{"formula": "CoCuGe2", "sg": "P2_1, No. 4", "xc": "r²SCAN", "heat of formation [eV atom⁻¹]": 0.20}